Relaxed structures from a DFT study of these cases:
- a Si dangling bond (backed by three O) with added CH3 near the interface of SiO2 on the polar faces of 4H-SiC
- a Si dangling bond (backed by three O) near the interface of SiO2 on the polar faces of 4H-SiC

They can include metastable forms and reference structures, such as a clean host or a free molecule. Learned potentials proposed many of the starting structures, and made any amorphous part.

A periodic cell (C92H10O63Si120), relaxed in r2SCAN:
285
Lattice="11.0972 0 0 -0.4268 11.089 0 -0.8096 0.6209 25.9901" pbc="T T T"
C 4.056 4.629 0.5
C 4.929 1.628 0.641
C 3.166 7.621 0.62
C 7.956 1.037 0.73
C 0.966 5.297 0.72
C 6.153 6.858 0.693
C 8.271 9.023 0.694
C 10.846 0.108 0.755
C 1.881 2.378 0.752
C 10.008 3.047 0.778
C 7.028 3.886 0.771
C 9.178 6.063 0.809
C 0.179 8.285 0.795
C 5.299 9.811 0.776
C 2.313 10.557 0.75
Si 3.622 2.892 1.228
Si 2.749 5.849 1.163
Si 6.592 2.171 1.343
Si 5.734 5.125 1.288
Si 7.849 7.317 1.346
Si 4.872 8.081 1.326
Si 1.891 8.815 1.336
Si 7.029 10.317 1.263
Si 1.454 0.657 1.372
Si 0.601 3.575 1.376
Si 8.733 4.314 1.384
Si -0.23 6.582 1.429
Si 9.979 9.496 1.369
Si 4.029 11.038 1.355
Si 9.629 1.361 1.488
C 2.747 5.84 3.119
C 6.591 2.148 3.23
C 3.617 2.895 3.157
C 5.725 5.108 3.189
C 7.872 7.316 3.229
C 4.875 8.069 3.211
C 1.902 8.802 3.225
C 7.031 10.309 3.185
C 4.031 11.033 3.235
C 1.465 0.665 3.253
C 9.598 1.385 3.323
C 0.615 3.606 3.256
C 8.732 4.353 3.257
C -0.224 6.569 3.282
C 9.997 9.518 3.252
Si 5.306 3.384 3.838
Si 2.337 4.122 3.816
Si 7.435 5.591 3.85
Si 4.445 6.338 3.818
Si 1.494 7.069 3.846
Si 6.588 8.568 3.832
Si 6.168 0.426 3.856
Si 3.181 1.175 3.851
Si 0.207 1.893 3.915
Si 8.295 2.63 3.885
Si 10.442 4.841 3.886
Si 9.579 7.801 3.883
Si 3.603 9.304 3.86
Si 0.616 10.023 3.874
Si 8.723 10.748 3.892
C 6.168 0.416 5.75
C 5.311 3.379 5.74
C 2.341 4.124 5.73
C 7.44 5.594 5.742
C 4.452 6.341 5.724
C 1.492 7.072 5.743
C 6.588 8.564 5.732
C 3.182 1.171 5.756
C 0.199 1.896 5.79
C 8.295 2.63 5.766
C 10.441 4.848 5.766
C 9.583 7.806 5.766
C 3.606 9.302 5.756
C 0.62 10.028 5.77
C 8.722 10.754 5.774
Si 1.48 0.668 6.401
Si 9.577 1.394 6.385
Si 6.584 2.137 6.376
Si 3.611 2.892 6.384
Si 0.638 3.627 6.379
Si 8.726 4.36 6.371
Si 5.728 5.11 6.36
Si 2.761 5.843 6.38
Si -0.218 6.577 6.37
Si 7.863 7.326 6.362
Si 4.883 8.066 6.369
Si 1.906 8.797 6.387
Si 10.009 9.531 6.396
Si 7.014 10.277 6.394
Si 4.035 11.025 6.388
C 8.73 4.359 8.249
C 5.726 5.113 8.245
C -0.213 6.583 8.247
C 7.862 7.334 8.238
C 1.479 0.672 8.291
C 9.576 1.393 8.258
C 6.581 2.129 8.261
C 3.613 2.888 8.285
C 0.644 3.63 8.259
C 2.759 5.843 8.28
C 4.886 8.065 8.266
C 1.907 8.798 8.279
C 10.011 9.537 8.281
C 7.014 10.282 8.286
C 4.035 11.023 8.286
Si 6.992 3.861 8.842
Si 9.162 6.116 8.83
Si 7.874 0.92 8.918
Si 4.882 1.654 8.942
Si 1.91 2.403 8.927
Si 10.039 3.109 8.853
Si 4.034 4.611 8.922
Si 1.053 5.348 8.913
Si 6.164 6.833 8.892
Si 3.189 7.567 8.919
Si 0.198 8.303 8.903
Si 8.296 9.048 8.905
Si 5.309 9.786 8.924
Si 2.331 10.525 8.917
Si -0.664 11.269 8.91
C 10.051 3.099 10.715
C 6.985 3.853 10.694
C 9.163 6.123 10.68
C 7.878 0.927 10.831
C 1.91 2.413 10.836
C 4.039 4.613 10.832
C 1.053 5.346 10.825
C 6.167 6.833 10.792
C 3.194 7.57 10.827
C 0.194 8.299 10.794
C 8.296 9.049 10.801
C 5.31 9.786 10.83
C 2.327 10.527 10.806
C -0.667 11.279 10.802
C 4.88 1.654 10.873
Si 8.733 4.359 11.112
Si 1.473 0.679 11.416
Si 5.771 5.097 11.403
Si -0.256 6.565 11.405
Si 7.882 7.303 11.397
Si 1.897 8.802 11.425
Si 10.014 9.547 11.402
Si 7.021 10.283 11.447
Si 9.588 1.43 11.458
Si 6.606 2.17 11.46
Si 3.603 2.906 11.511
Si 0.605 3.625 11.463
Si 2.766 5.847 11.466
Si 4.903 8.063 11.473
Si 4.021 11.001 11.483
C 8.74 4.344 12.836
C 1.479 0.681 13.274
C 5.817 5.087 13.287
C -0.282 6.538 13.307
C 7.903 7.276 13.295
C 1.878 8.8 13.299
C 10.018 9.564 13.271
C 7.022 10.285 13.338
C 9.586 1.458 13.438
C 6.62 2.184 13.395
C 0.566 3.629 13.417
C 2.785 5.863 13.375
C 4.922 8.058 13.42
C 4.02 10.983 13.404
C 3.587 2.927 13.481
Si 7.639 5.444 13.813
Si 8.358 2.885 13.894
Si 10.197 4.798 13.863
Si 4.556 6.302 13.947
Si 1.422 7.077 13.91
Si 9.599 7.82 13.855
Si 0.619 10.049 13.894
Si 8.732 10.784 13.936
Si 6.168 0.434 13.968
Si 3.166 1.15 13.973
Si 0.228 1.877 14.002
Si 5.353 3.422 13.991
Si 6.666 8.533 13.979
Si 3.556 9.219 14.039
Si 2.244 4.199 14.058
C 8.722 4.414 15.161
H 1.262 7.154 15.358
O 9.549 7.954 15.485
O 0.671 10.214 15.541
O 6.039 0.45 15.582
O 2.963 1.025 15.605
O 5.53 3.645 15.625
O 4.785 6.167 15.58
O 7.002 8.574 15.613
O 8.742 10.532 15.57
O 0.436 1.662 15.664
O 1.97 4.486 15.673
O 3.317 8.936 15.655
Si 8.504 9.021 16.14
Si 1.536 0.545 16.231
H 8.705 4.452 16.247
Si 5.178 4.924 16.565
Si 6.224 0.768 17.139
H 10.399 1.71 17.085
Si 2.383 5.119 17.117
O 2.45 6.738 17.126
Si 3.081 8.241 17.116
O 7.446 1.81 17.294
O 3.858 4.543 17.418
O 6.225 5.329 17.724
O 8.803 8.972 17.703
O 4.887 1.452 17.762
O 4.552 8.205 17.774
O 6.114 10.425 17.841
O 1.23 11.501 17.831
O 10.004 1.476 17.938
O 2.086 9.095 18.068
O 1.482 4.56 18.345
Si 8.613 2.144 18.363
O 8.778 3.764 18.473
Si 5.605 9.09 18.606
O 8.964 6.476 18.673
Si 8.421 7.987 18.922
Si 1.483 10.32 18.941
O 6.811 8.093 19.007
Si 4.553 2.22 19.157
O 2.981 2.579 19.279
Si 5.889 5.056 19.337
O 5.474 3.493 19.419
Si 8.746 5.059 19.449
Si 1.85 3.655 19.658
O 0.069 10.019 19.652
O 8.145 1.454 19.755
H 3.791 6.377 19.758
O 4.892 9.582 19.958
O 7.296 5.166 20.141
O 0.505 2.928 20.202
C 4.738 6.158 20.241
O 2.518 10.652 20.163
O 4.961 1.174 20.314
O 9.066 8.568 20.272
H 5.243 7.087 20.483
O 9.857 4.859 20.6
Si 4.068 10.764 20.666
Si 10.093 9.689 20.813
O 2.371 4.583 20.905
H 4.53 5.652 21.184
Si 8.647 1.157 21.258
Si -0.53 3.573 21.288
O 9.239 10.98 21.292
O 9.48 2.474 21.721
O 1.037 6.673 21.761
O -0.227 9.025 22.073
O 7.333 0.911 22.192
Si 1.61 5.213 22.194
O 4.516 10.642 22.22
O 0.367 4.188 22.515
Si 0.189 7.632 22.755
Si 5.613 11.507 23.06
O 9.955 6.799 23.201
O 2.509 5.478 23.516
O 5.208 1.555 23.821
O 1.141 7.91 24.042
O 8.819 4.462 24.098
O 4.124 3.696 24.224
O 9.757 2.031 24.311
O 5.064 5.991 24.3
O 3.932 8.186 24.263
O 6.671 8.242 24.272
O 2.379 10.116 24.327
O 8.705 10.372 24.327
O 6.157 10.649 24.304
O -0.006 11.24 24.326
O 2.615 1.587 24.363
Si 9.581 5.877 24.468
Si 3.67 5.167 24.607
Si 4.073 2.199 24.746
Si 5.313 7.511 24.815
Si 2.436 8.561 24.761
Si 7.313 9.665 24.831
Si 1.493 11.32 24.898
Si 9.626 11.625 24.881
Si 8.79 3.121 25.04
O 7.436 2.14 25.32
O -0.101 5.662 25.279
O 8.543 6.767 25.351
H 0.99 3.01 25.647
H 6.25 4.494 25.666
H -0.65 8.859 25.69
H 4.457 10.444 25.673

A periodic cell (C92H10O63Si120), relaxed in r2SCAN:
285
Lattice="11.0972 0 0 -0.4268 11.089 0 -0.8096 0.6209 25.9901" pbc="T T T"
C 4.062 4.635 0.497
C 4.935 1.634 0.637
C 3.172 7.627 0.616
C 7.962 1.043 0.726
C 1.888 2.384 0.749
C 0.973 5.303 0.716
C 6.159 6.864 0.689
C 8.278 9.029 0.69
C 2.319 10.563 0.747
C 10.852 0.114 0.752
C 10.015 3.053 0.774
C 7.035 3.892 0.767
C 9.185 6.069 0.805
C 0.185 8.291 0.792
C 5.305 9.817 0.772
Si 3.628 2.898 1.225
Si 2.755 5.855 1.16
Si 6.598 2.177 1.339
Si 5.74 5.131 1.285
Si 7.855 7.323 1.342
Si 4.879 8.087 1.322
Si 1.898 8.821 1.332
Si 7.035 10.323 1.26
Si 1.461 0.663 1.369
Si 0.607 3.581 1.372
Si 8.74 4.32 1.38
Si -0.223 6.588 1.425
Si 9.985 9.502 1.366
Si 4.036 11.044 1.352
Si 9.635 1.367 1.484
C 2.754 5.846 3.116
C 1.471 0.671 3.25
C 6.597 2.154 3.227
C 3.623 2.901 3.154
C 5.731 5.114 3.186
C 7.878 7.322 3.225
C 4.881 8.075 3.207
C 1.908 8.808 3.222
C 10.003 9.524 3.248
C 7.037 10.315 3.182
C 4.038 11.039 3.232
C 9.605 1.391 3.32
C 0.622 3.612 3.252
C 8.739 4.359 3.253
C -0.218 6.575 3.279
Si 3.188 1.181 3.848
Si 5.313 3.39 3.834
Si 2.344 4.129 3.812
Si 7.441 5.597 3.846
Si 4.452 6.344 3.815
Si 1.5 7.075 3.842
Si 6.595 8.574 3.828
Si 6.174 0.432 3.852
Si 0.213 1.899 3.911
Si 8.302 2.636 3.881
Si 10.448 4.847 3.883
Si 9.585 7.807 3.88
Si 3.61 9.31 3.856
Si 0.622 10.029 3.871
Si 8.729 10.754 3.889
C 6.174 0.422 5.747
C 5.317 3.385 5.737
C 2.348 4.13 5.726
C 7.446 5.6 5.739
C 4.458 6.348 5.721
C 1.498 7.078 5.74
C 6.594 8.57 5.729
C 3.189 1.177 5.752
C 0.205 1.902 5.787
C 8.301 2.636 5.763
C 10.447 4.854 5.763
C 9.589 7.812 5.763
C 3.612 9.308 5.752
C 0.626 10.034 5.767
C 8.729 10.759 5.771
Si 1.486 0.674 6.398
Si 9.583 1.4 6.381
Si 6.59 2.143 6.373
Si 3.617 2.898 6.381
Si 0.644 3.633 6.376
Si 8.732 4.366 6.368
Si 5.734 5.116 6.356
Si 2.767 5.849 6.377
Si -0.211 6.583 6.366
Si 7.869 7.332 6.358
Si 4.889 8.072 6.366
Si 1.912 8.803 6.384
Si 10.015 9.537 6.393
Si 7.02 10.283 6.39
Si 4.042 11.031 6.385
C 8.736 4.365 8.246
C 5.732 5.119 8.242
C -0.207 6.589 8.244
C 7.868 7.34 8.235
C 1.485 0.678 8.288
C 9.582 1.399 8.255
C 6.587 2.135 8.257
C 3.62 2.894 8.282
C 0.65 3.636 8.256
C 2.765 5.849 8.277
C 4.892 8.071 8.263
C 1.913 8.804 8.275
C 10.017 9.543 8.278
C 7.02 10.288 8.283
C 4.041 11.028 8.283
Si 6.998 3.867 8.839
Si 9.168 6.122 8.827
Si 7.88 0.926 8.915
Si 4.888 1.66 8.939
Si 1.917 2.409 8.924
Si 10.045 3.115 8.85
Si 4.04 4.617 8.918
Si 1.059 5.354 8.91
Si 6.17 6.839 8.889
Si 3.195 7.573 8.916
Si 0.204 8.309 8.9
Si 8.302 9.054 8.902
Si 5.315 9.791 8.921
Si 2.337 10.531 8.914
Si -0.658 11.275 8.907
C 10.057 3.105 10.712
C 6.991 3.859 10.691
C 9.169 6.129 10.677
C 7.884 0.933 10.828
C 1.916 2.419 10.832
C 4.045 4.619 10.828
C 1.059 5.352 10.822
C 6.173 6.839 10.789
C 3.2 7.576 10.824
C 0.2 8.305 10.791
C 8.302 9.055 10.798
C 5.316 9.792 10.827
C 2.333 10.533 10.803
C -0.661 11.284 10.799
C 4.886 1.66 10.87
Si 8.739 4.365 11.109
Si 1.479 0.685 11.413
Si 5.777 5.103 11.4
Si -0.25 6.571 11.401
Si 7.888 7.309 11.394
Si 1.903 8.808 11.422
Si 10.02 9.553 11.399
Si 7.026 10.289 11.444
Si 9.594 1.436 11.455
Si 6.612 2.176 11.457
Si 3.609 2.912 11.508
Si 0.611 3.631 11.46
Si 2.772 5.853 11.463
Si 4.909 8.068 11.47
Si 4.027 11.007 11.48
C 8.746 4.35 12.833
C 1.485 0.687 13.271
C 5.823 5.093 13.284
C -0.276 6.544 13.304
C 7.908 7.282 13.292
C 1.884 8.805 13.296
C 10.024 9.569 13.268
C 7.027 10.291 13.335
C 9.592 1.464 13.435
C 6.626 2.19 13.392
C 0.572 3.635 13.414
C 2.791 5.868 13.371
C 4.928 8.063 13.417
C 4.026 10.989 13.401
C 3.593 2.932 13.478
Si 7.644 5.449 13.81
Si 8.363 2.89 13.891
Si 10.203 4.803 13.86
Si 4.561 6.308 13.944
Si 1.428 7.083 13.907
Si 9.605 7.826 13.852
Si 0.625 10.054 13.891
Si 8.737 10.79 13.934
Si 6.174 0.44 13.965
Si 3.172 1.156 13.969
Si 0.234 1.883 13.999
Si 5.359 3.428 13.988
Si 6.672 8.538 13.976
Si 3.562 9.225 14.036
Si 2.25 4.205 14.054
C 8.728 4.42 15.158
H 1.269 7.159 15.355
O 9.555 7.96 15.483
O 0.677 10.22 15.539
O 6.046 0.455 15.579
O 2.97 1.031 15.602
O 5.536 3.651 15.622
O 4.791 6.172 15.577
O 7.008 8.58 15.61
O 8.748 10.538 15.567
O 0.442 1.668 15.661
O 1.976 4.492 15.67
O 3.323 8.942 15.652
Si 8.51 9.027 16.137
Si 1.542 0.551 16.228
H 8.71 4.458 16.244
Si 5.184 4.93 16.562
Si 6.23 0.774 17.136
H 10.404 1.714 17.082
Si 2.389 5.124 17.114
O 2.457 6.744 17.123
Si 3.088 8.246 17.113
O 7.452 1.816 17.29
O 3.865 4.548 17.416
O 6.231 5.334 17.72
O 8.808 8.978 17.7
O 4.893 1.458 17.759
O 4.56 8.21 17.77
O 6.12 10.431 17.84
O 1.237 11.507 17.828
O 10.01 1.481 17.935
O 2.094 9.101 18.066
O 1.488 4.566 18.342
Si 8.619 2.15 18.36
O 8.784 3.769 18.47
Si 5.61 9.096 18.604
O 8.969 6.482 18.67
Si 8.426 7.993 18.919
Si 1.489 10.325 18.938
O 6.816 8.099 19.005
Si 4.559 2.225 19.153
O 2.988 2.585 19.276
Si 5.895 5.061 19.334
O 5.481 3.498 19.417
Si 8.752 5.065 19.446
O 0.075 10.024 19.648
Si 1.856 3.66 19.655
O 8.151 1.46 19.752
H 3.796 6.381 19.753
O 4.894 9.586 19.954
O 7.302 5.172 20.138
O 0.511 2.933 20.198
C 4.743 6.163 20.237
O 2.522 10.659 20.162
O 4.968 1.179 20.309
O 9.072 8.573 20.269
H 5.247 7.093 20.479
O 9.863 4.865 20.597
Si 4.073 10.769 20.663
Si -0.998 9.695 20.81
O 2.377 4.589 20.902
H 4.534 5.656 21.179
Si 8.653 1.163 21.255
Si -0.524 3.579 21.285
O 9.246 10.986 21.288
O 9.487 2.48 21.718
O 1.044 6.679 21.757
O -0.22 9.031 22.069
O 7.34 0.917 22.189
Si 1.616 5.219 22.19
O 4.522 10.647 22.216
O 0.374 4.194 22.511
Si 0.196 7.638 22.751
Si 5.619 11.513 23.057
O 9.961 6.805 23.197
O 2.515 5.484 23.512
O 5.214 1.561 23.817
O 1.148 7.916 24.038
O 8.825 4.468 24.094
O 4.13 3.703 24.22
O 9.763 2.037 24.308
O 5.07 5.997 24.296
O 3.938 8.192 24.259
O 6.678 8.248 24.268
O 2.385 10.122 24.323
O 8.711 10.378 24.323
O 6.164 10.655 24.3
O 0 11.246 24.322
O 2.621 1.593 24.36
Si 9.588 5.883 24.464
Si 3.677 5.173 24.603
Si 4.08 2.205 24.742
Si 5.32 7.517 24.811
Si 2.443 8.567 24.757
Si 7.319 9.671 24.827
Si 1.499 11.326 24.894
Si 9.633 11.632 24.877
Si 8.796 3.127 25.036
O 7.442 2.147 25.317
O -0.095 5.668 25.276
O 8.549 6.773 25.347
H 0.997 3.016 25.644
H 6.256 4.5 25.663
H -0.644 8.865 25.686
H 4.463 10.45 25.67

A periodic cell (C92H10O63Si120), relaxed in HSE06:
285
Lattice="11.0972 0 0 -0.4268 11.089 0 -0.8096 0.6209 25.9901" pbc="T T T"
C 4.053 4.629 0.513
C 3.161 7.622 0.635
C 7.958 1.045 0.743
C 4.932 1.629 0.657
C 0.962 5.298 0.731
C 6.148 6.86 0.711
C 8.267 9.029 0.71
C 10.845 0.112 0.778
C 1.882 2.379 0.772
C 10.008 3.05 0.802
C 7.027 3.889 0.789
C 9.178 6.066 0.815
C 0.177 8.288 0.815
C 5.3 9.815 0.79
C 2.312 10.559 0.77
Si 3.623 2.893 1.243
Si 2.745 5.849 1.179
Si 5.73 5.126 1.302
Si 4.869 8.084 1.34
Si 7.028 10.325 1.281
Si 1.454 0.66 1.392
Si 6.592 2.174 1.362
Si 0.601 3.577 1.396
Si 8.732 4.318 1.401
Si -0.232 6.583 1.446
Si 7.847 7.32 1.357
Si 1.889 8.817 1.353
Si 9.976 9.498 1.386
Si 4.03 11.041 1.371
Si 9.628 1.363 1.509
C 2.746 5.841 3.129
C 6.59 2.15 3.245
C 3.617 2.896 3.168
C 5.723 5.11 3.201
C 7.871 7.318 3.239
C 4.873 8.071 3.222
C 1.901 8.804 3.239
C 7.03 10.312 3.198
C 4.031 11.034 3.248
C 1.465 0.666 3.269
C 9.598 1.387 3.342
C 0.615 3.607 3.271
C 8.731 4.356 3.271
C -0.225 6.57 3.297
C 9.995 9.52 3.266
Si 5.306 3.386 3.848
Si 2.338 4.124 3.826
Si 4.444 6.34 3.827
Si 6.587 8.571 3.839
Si 6.167 0.428 3.867
Si 3.181 1.177 3.862
Si 0.207 1.894 3.927
Si 8.294 2.632 3.896
Si 10.441 4.843 3.897
Si 7.433 5.594 3.858
Si 1.494 7.07 3.855
Si 9.577 7.803 3.893
Si 3.603 9.306 3.87
Si 0.615 10.024 3.885
Si 8.722 10.749 3.905
C 5.31 3.38 5.747
C 2.342 4.125 5.735
C 7.439 5.595 5.748
C 4.451 6.343 5.729
C 1.492 7.072 5.749
C 6.587 8.566 5.737
C 6.167 0.416 5.757
C 3.182 1.173 5.762
C 0.199 1.897 5.799
C 8.294 2.631 5.774
C 10.441 4.848 5.773
C 9.582 7.806 5.773
C 3.605 9.304 5.762
C 0.619 10.029 5.777
C 8.721 10.754 5.782
Si 1.48 0.668 6.405
Si 9.576 1.395 6.387
Si 6.583 2.137 6.38
Si 3.611 2.893 6.389
Si 0.639 3.628 6.382
Si 8.725 4.361 6.374
Si 5.727 5.111 6.362
Si 2.761 5.843 6.384
Si -0.218 6.578 6.371
Si 7.861 7.328 6.363
Si 4.882 8.067 6.372
Si 1.906 8.797 6.391
Si 10.008 9.531 6.4
Si 7.012 10.277 6.398
Si 4.035 11.026 6.392
C 5.725 5.114 8.243
C -0.212 6.583 8.245
C 7.861 7.335 8.237
C 1.479 0.672 8.293
C 9.576 1.393 8.257
C 6.58 2.128 8.261
C 3.613 2.887 8.286
C 0.645 3.63 8.258
C 8.73 4.359 8.25
C 2.759 5.843 8.28
C 4.886 8.066 8.265
C 1.907 8.798 8.279
C 10.011 9.537 8.282
C 7.013 10.282 8.287
C 4.034 11.023 8.287
Si 10.04 3.108 8.848
Si 6.99 3.86 8.836
Si 9.162 6.118 8.823
Si 7.873 0.921 8.917
Si 4.882 1.654 8.942
Si 1.911 2.404 8.926
Si 4.034 4.61 8.919
Si 1.053 5.348 8.911
Si 6.163 6.833 8.889
Si 3.189 7.567 8.917
Si 0.198 8.303 8.899
Si 8.296 9.048 8.902
Si 5.308 9.786 8.922
Si 2.332 10.524 8.915
Si -0.664 11.269 8.907
C 10.054 3.096 10.706
C 6.982 3.852 10.685
C 9.164 6.124 10.669
C 7.878 0.927 10.825
C 1.91 2.413 10.83
C 4.039 4.612 10.825
C 1.054 5.344 10.818
C 6.166 6.833 10.784
C 3.194 7.569 10.82
C 0.194 8.297 10.786
C 8.295 9.048 10.794
C 5.309 9.786 10.824
C 2.328 10.526 10.801
C -0.667 11.278 10.796
C 4.88 1.653 10.869
Si 8.733 4.357 11.089
Si 1.473 0.678 11.405
Si 5.772 5.096 11.392
Si -0.256 6.563 11.393
Si 7.883 7.302 11.385
Si 1.897 8.801 11.415
Si 10.014 9.546 11.389
Si 7.02 10.283 11.437
Si 9.588 1.429 11.451
Si 6.605 2.17 11.451
Si 3.603 2.905 11.505
Si 0.604 3.624 11.455
Si 2.766 5.846 11.456
Si 4.903 8.062 11.465
Si 4.022 11 11.478
C 8.741 4.342 12.811
C 1.478 0.68 13.261
C 5.82 5.086 13.272
C -0.281 6.533 13.291
C 7.903 7.272 13.278
C 1.879 8.797 13.286
C 10.018 9.561 13.255
C 7.021 10.284 13.325
C 9.585 1.456 13.424
C 6.622 2.185 13.382
C 0.564 3.627 13.404
C 2.787 5.861 13.36
C 4.923 8.057 13.407
C 4.02 10.981 13.397
C 3.586 2.927 13.471
Si 10.196 4.795 13.839
Si 7.642 5.439 13.789
Si 9.6 7.816 13.834
Si 8.359 2.885 13.87
Si 4.558 6.3 13.93
Si 1.423 7.074 13.892
Si 0.619 10.047 13.876
Si 8.732 10.779 13.92
Si 6.169 0.435 13.957
Si 3.163 1.149 13.96
Si 0.227 1.874 13.988
Si 5.355 3.424 13.976
Si 2.243 4.2 14.043
Si 6.669 8.53 13.959
Si 3.555 9.215 14.027
C 8.724 4.411 15.127
H 1.264 7.147 15.341
O 9.552 7.945 15.462
O 0.67 10.211 15.52
O 8.745 10.518 15.549
O 6.05 0.461 15.57
O 2.955 1.022 15.588
O 0.432 1.656 15.648
O 5.533 3.651 15.606
O 4.789 6.164 15.56
O 7.008 8.566 15.588
O 3.314 8.931 15.64
O 1.965 4.491 15.655
Si 8.507 9.008 16.114
Si 1.531 0.538 16.211
H 8.71 4.448 16.212
Si 5.175 4.925 16.546
Si 6.223 0.772 17.129
H 10.4 1.723 17.071
Si 2.381 5.122 17.096
O 2.45 6.739 17.104
Si 3.074 8.242 17.102
O 7.45 1.8 17.299
O 3.854 4.544 17.392
O 4.89 1.463 17.747
O 6.213 5.325 17.712
O 8.799 8.951 17.676
O 4.538 8.221 17.773
O 6.097 10.428 17.83
O 1.225 11.484 17.811
O 10.009 1.491 17.923
O 2.069 9.083 18.052
O 1.489 4.572 18.332
Si 8.619 2.147 18.358
O 8.774 3.766 18.458
Si 5.599 9.097 18.601
O 8.956 6.471 18.677
Si 8.415 7.984 18.906
Si 1.48 10.311 18.926
O 6.807 8.101 18.991
Si 4.545 2.223 19.14
O 2.976 2.587 19.262
Si 5.881 5.053 19.324
O 5.459 3.495 19.41
Si 8.738 5.052 19.443
Si 1.852 3.667 19.644
O 0.076 10.019 19.657
O 8.169 1.461 19.755
H 3.796 6.385 19.764
O 4.904 9.588 19.961
O 7.287 5.153 20.127
O 2.525 10.64 20.139
O 0.509 2.941 20.184
C 4.744 6.16 20.239
O 9.065 8.572 20.248
O 4.948 1.176 20.293
H 5.26 7.085 20.476
O 9.839 4.839 20.598
Si 4.068 10.767 20.654
Si 10.093 9.679 20.807
O 2.372 4.59 20.894
H 4.544 5.653 21.182
Si 8.657 1.15 21.257
Si -0.525 3.566 21.279
O 9.234 10.963 21.29
O 9.509 2.452 21.725
O 1.041 6.664 21.774
O -0.238 9.001 22.065
O 7.335 0.917 22.183
Si 1.616 5.204 22.191
O 4.516 10.662 22.208
O 0.376 4.178 22.5
Si 0.191 7.622 22.763
Si 5.616 11.516 23.053
O 9.965 6.788 23.225
O 2.513 5.453 23.517
O 5.213 1.555 23.829
O 1.148 7.912 24.043
O 8.819 4.462 24.13
O 4.139 3.696 24.248
O 9.745 2.031 24.336
O 5.054 5.999 24.317
O 3.928 8.194 24.285
O 6.667 8.245 24.301
O 2.368 10.118 24.348
O 6.164 10.65 24.291
O 2.624 1.586 24.384
O 8.707 10.376 24.358
O -0.007 11.257 24.351
Si 9.582 5.875 24.493
Si 3.669 5.163 24.619
Si 4.082 2.197 24.76
Si 5.306 7.516 24.835
Si 2.432 8.565 24.776
Si 7.308 9.673 24.846
Si 1.492 11.327 24.919
Si 9.624 11.63 24.906
Si 8.787 3.121 25.069
O -0.106 5.667 25.311
O 7.436 2.145 25.357
O 8.548 6.764 25.374
H 0.99 3.008 25.668
H 6.247 4.496 25.685
H -0.652 8.864 25.71
H 4.461 10.447 25.688
